First-principles data

Formula & Symmetry & Case & Functional & Vacuum work function [eV] \\
\hline
Sr6Ga5N & R-3c & (0001) surface, ending in half a plane of Sr over 3 Ga & r2SCAN meta-GGA & 1.9 \\